Computed values

Task: estimate the LAK result for Sn₂Sb₂Te₅ [Cm, #8].
Answer: computed band gap 0.00 eV

Task: estimate the DFT-PBEsol result for HfCoZn [Cmcm, #63].
Answer: average volume per atom 14.6 A^3/atom